First-principles data

At the RPBE on rescaled r2SCAN geometries level, an unsupported 1.28-nm-thick nanosheet with (0001) faces, made of tungsten carbide (P-6m2, #187) (9-atomic-layer slab, W termination on both surfaces, ordered O overlayer adsorbed on the upper one at a coverage of 6.8 atoms/nm², 300 K, current ∥ [1-100]) (remark: not checked against measurements) shows a ballistic conductance per width (Fermi level shifted by -0.2 eV) of 5.90 G₀/nm, a ballistic conductance per width (Fermi level shifted by -0.1 eV) of 5.81 G₀/nm, a ballistic conductance per width (Fermi level shifted by +0.1 eV) of 5.44 G₀/nm and a ballistic conductance per width (Fermi level shifted by +0.2 eV) of 5.32 G₀/nm. According to RPBE on r2SCAN geometries, scandium diffusion via vacancies in platinum dialuminide (Fm-3m, #225) (Al sublattice, paired with V_Al, rich limits at the elemental references or the onset of spontaneous vacancy formation, other compounds not considered) (remark: the same calculation in r2SCAN missed its lab check; diffusion in real samples may be far faster) has an activation energy of diffusion with equilibrium vacancies (Pt-rich) of 1.52 eV and an activation energy of diffusion with equilibrium vacancies (Al-rich) of 2.84 eV. According to HSE06 ΔSCF, an O atom (bonded to 3 Al at 1.74 to 1.92 Å; 2.2 Å from the defect's centre; 5.0 Å into the amorphous Al2O3 from the interface at the Si face (0001) of 4H-SiC) at an O vacancy (charge +2; 5.3 Å into the amorphous Al2O3 from the interface at the C face (000-1) of 4H-SiC) in a stack of Al2O3 on (0001) 4H-SiC (remark: atoms' shifts narrowly missed their lab check; one small model of the interface; includes a wider rearrangement of the stack; not converged with the cell's size) has a core-level O 1s binding-energy shift (relative to the mean line inside the amorphous Al2O3 without the defect) of 0.98 eV. At the rev-vdW-DF2 level, the band of the bend of OH bonded to In (mixed with the torsion of OH bonded to Si; the lower in wavenumber of 2 such; one mode per cell) at the reacting site after the step In-O-H* + HfCl4 → In-O-HfCl3* + HCl (earlier: InMe3 binds at O-H and loses Me as CH4, then H2O replaces the grafted group's Me with OH, releasing CH4 (twice)) on hydroxylated (101) face of α-cristobalite SiO2 with 4.9 OH nm⁻² present as single silanols (in-plane cell area of 1.6 nm²) (remark: such values missed their lab check in r2SCAN+rVV10; the product may have lower forms) shows a harmonic wavenumber of 761 cm-1. According to r2SCAN + T-matrix and Boltzmann transport, Rh_In in indium gallium zinc oxide (R3m, #160) (ordered crystal model, 1E20/cm3 uncharged defects, 300 K, relaxation-time approx.) (remark: this method missed its lab check; the real, disordered material conducts heat much less well) has a phonon frequency (below which 50% of the heat is carried) of 1.7 THz and a phonon mean free path (below which 50% of the heat is carried) of 170 nm. At the LDA + Kubo-Greenwood on PBEsol geometries level, a-Ru54Al36N10 (simulated melt quench, clamped nuclei) (remark: the same calculation in r2SCAN missed its lab check on glasses; a learned potential made the glass) shows a residual resistivity of 192 μΩ cm. According to TASK, an O vacancy with added NH near the a-HfO2/a-In2O3 interface (in the amorphous HfO2, 5.4 Å away from interface 1) (remark: one site in one model; a metastable level in HSE06; the passivant doesn't stay bonded at the defect; the defect moves or rebonds away from this site; a nearby site is lower; a lower state of another sort isn't counted; includes a wider rearrangement of the stack; its depth differs with its charge; the same calculation in HSE06 missed its lab check) has a transition level above valence band of amorphous In2O3 (+3/+2) of 0.83 eV. At the PBEsol level, Ar_i in rutile tin dioxide (lowest-energy state along the hop path) (remark: not checked against measurements) shows a relaxation volume (charge 0) of 13.2 Å³. According to HSE06 on r2SCAN+rVV10 geometries, a Pca2_1 Hf0.5Zr0.5O2 (101) slab in vacuum (8 cation layers) (polar axis c, Hf and Zr in alternate planes, with 1 × (O replaced by N on the positive face and H⁺ added on the negative face) per 37 Å² cell) (remark: not checked against measurements; sensitive to the arrangement of H; the k-mesh can miss a band edge) has an electron affinity (polarization's positive face) of 2.24 eV. At the r²SCAN level, In migration by the vacancy mechanism in Ta2N (P-31m) (on Ta's site, paired with a vacancy of Ta) (remark: this method missed its lab check) shows an activation energy of diffusion at a fixed vacancy concentration of 3.53 eV. According to rev-vdW-DF2, F loss from adsorbed RhF6 to give RhF5* and F* on the Al/Rh termination of RhAl(110) in the presence of preadsorbed Rh (15.8 atoms nm⁻²) (in-plane cell area 1.01 nm²) (remark: this method missed its lab check on clean surfaces' barriers; the surface itself rearranges; the program warned about an electronic state) has an activation barrier from the adsorbed reactant of 0.30 eV. At the r2SCAN+rVV10 level, the band of the C-H stretch of CH bonded to two C and Ru (the higher in wavenumber of 2 such; 2 modes per cell) at the reacting site after the step Ru(chd)(CO)3 → Ru(chd)(CO)2* + CO (chd = 1,3-cyclohexadiene) on β-Si3N4(0001) with surface densities of 6.0 nm⁻² for NH2 and 6.0 nm⁻² for NH (in-plane cell area of 1.5 nm²) (remark: the product may have lower forms) shows a mean length of the stretching bonds of 1.085 Å and a Cartesian force constant between the bond's two atoms (along the bond) of 32.5 eV/Å². According to DD-r2SCAN, the H_i–Nb_Zr center in monoclinic zirconia (P2_1/c, #14) (global-minimum configuration found for each charge state) (remark: not checked against measurements) has a relaxation volume (charge +1, Fermi level at the valence band top) of -3.0 Å³ and a relaxation volume (charge +1, Fermi level at the conduction band bottom) of -2.7 Å³. According to ωB97X-D3(BJ), the prereactive complex in the gas-phase abstraction reaction of O atoms with Nb(CH3)3Cl2 forming Nb(CH2)(CH3)2Cl2 and OH (spin triplet) has a C-H distance (bond that the reaction breaks) of 1.10 Å, a C-H Mayer bond order (bond that the reaction breaks) of 0.93, a O-H distance (bond that the reaction forms) of 3.11 Å and a O-H Mayer bond order (bond that the reaction forms) of 0.00. According to harmonic transition-state theory on rev-vdW-DF2, the reaction SiHBr2* → SiHBr* + Br* on Si-terminated tetragonal WSi2(112) (remark: this method missed its lab check on barriers; the surface itself rearranges; no saddle, as the path falls straight to the products) has a log10 of the backward rate constant in s⁻¹ (300 °C, per site at unit coverages) of 7.0. According to dielectric-dependent range-separated hybrid r2SCAN, 2H-MoSe2 (monolayer, free-standing), defect: CH3_Se has a highest stable charge of 1 e and a lowest stable charge of -1 e. At the transition-state theory on RPBE//r2SCAN+rVV10 level, the reaction O-H* + O-In(acac)2* → (O)2In(acac)* + Hacac (later ligand exchange; following O-H* + In(acac)3 → O-In(acac)2* + Hacac; the grafted In is bonded to one O and one OH of the surface) on hydroxylated bixbyite In2O3(111) with 3.4 bridging OH/nm² (A = 1.78 nm² per surface cell) (remark: r2SCAN+rVV10 missed its lab check on barriers; a higher saddle may lie on the way; may be largely strain) shows a log10 of the rate constant of crossing the barrier in s⁻¹ (100 °C) of -15.4, a log10 of the rate constant of crossing the barrier in s⁻¹ (200 °C) of -9.4, a log10 of the rate constant of crossing the barrier in s⁻¹ (300 °C) of -5.5 and a log10 of the rate constant of crossing the barrier in s⁻¹ (400 °C) of -2.8. At the HSE06 on r2SCAN+rVV10 geometries level, a GaS/PtSSe van der Waals heterostructure with GaS below and PtSSe above, AbbA BcA stacked, PtSSe sequence Se-Pt-S from the bottom (stacking listed bottom to top, anions in uppercase, layers strained to a common in-plane lattice constant) (remark: not checked against measurements) shows a valence band maximum relative to the vacuum above (at 0.04 of the way from Γ to M) of -6.920 eV, a share of the valence band maximum on layer 1 from the bottom of 0.00 %, a share of the valence band maximum on layer 2 from the bottom of 100 %, a conduction band minimum relative to the vacuum above (at 0.46 of the way from Γ to M) of -4.634 eV, a share of the conduction band minimum on layer 1 from the bottom of 3 % and a share of the conduction band minimum on layer 2 from the bottom of 97 %. At the r²SCAN level, an In atom (with a share of the trapped electrons; neighbours O at 2.24, 2.25, 2.30 and 2.33 Å; nearest metal In at 3.01 Å; 1.65 Å from the defect) at an O vacancy (charge 0; the missing O was bonded to 3 In and 1 Ga; nearest metals In at 1.7 Å, In at 2.0 Å, Ga at 2.4 Å, In at 2.7 Å and In at 3.6 Å) in a-InGaO (In:Ga = 3:1) (remark: such values missed their lab check, which had only other elements; a learned potential made the glass) shows a quadrupole coupling C_Q of ¹¹⁵In of -211 MHz and a field-gradient asymmetry η of 0.31. At the r2SCAN ΔSCF on HSE06 geometries level, a Si atom (bonded to 4 O at 1.59 to 1.63 Å; 7.3 Å from the defect's centre; 0.6 Å into the amorphous SiO2 from the interface) at interstitial H (charge +1; 2.1 Å into the amorphous SiO2 from the interface) in a stack of orthorhombic-phase (100) Hf0.5Zr0.5O2 on top of a-SiO2 (remark: atoms' shifts narrowly missed their lab check; one small model of the interface; the alloy is an ordered stand-in; the frozen core made Si's shifts 12% too large in test molecules) shows a core-level Si 2p binding-energy shift (relative to the same atom without the defect) of 0.07 eV. According to HSE06 on r2SCAN geometries, an O atom (bonded to 2 Ga and 1 Zn at 1.81 to 1.97 Å) in amorphous In-Ga-Zn oxide (In:Ga:Zn = 1:3:6) (defect-free, quenched sample 7) (remark: such values missed their lab check; a learned potential made the glass) has a quadrupole coupling C_Q of ¹⁷O of 4.87 MHz. At the CCSD(T)//ωB97X-D3(BJ) level, the gas-phase dissociative ionization e⁻ + SbMe2(OSiMe3) → SbMe2⁺ + OSiMe3 + 2 e⁻ (remark: not checked against measurements) shows a thermochemical threshold energy at 0 K of 11.33 eV. According to r2SCAN with HSE06 band edges, C_Sr in ferroelectric strontium bismuth tantalate (remark: a further charge may be stable) has a highest stable charge of 2 e and a lowest stable charge of 0.00 e. At the r²SCAN level, cleavage fracture on a (111) plane decorated with Al_Cu substitutional defects in copper (Fm-3m, #225) (aluminum sheet concentration 6.03/nm², equivalent to 1 in every 3 primitive planar cells, neutral supercell, split at an interlayer distance of 2.06 Å) shows a rigid separation energy (at a rigid opening of 0.25 Å) of 0.279 J/m², a rigid separation energy (at a rigid opening of 0.45 Å) of 0.685 J/m², a rigid separation energy (at a rigid opening of 0.65 Å) of 1.105 J/m², a rigid separation energy (at a rigid opening of 0.9 Å) of 1.567 J/m², a rigid separation energy (at a rigid opening of 1.4 Å) of 2.213 J/m² and a rigid separation energy (at a rigid opening of 2.2 Å) of 2.695 J/m².